DFT results

When MoS3 in P21/m is calculated with rev-vdW-DF2, the formation energy per atom is -0.41 eV per atom. As measured, MoS3 (phase not stated) has a formation enthalpy of -61.2 kcal/mol (298 K).

When scandium tantalate in P21/c is calculated with r²SCAN+rVV10, the formation energy per atom is -3.50 eV per atom.